First-principles data

crystal	theory	remark	magnetic moment [μB/atom]
antiperovskite Ca<sub>3</sub>GeN	DFT (r2SCAN)	the magnetic order is undecided	0.10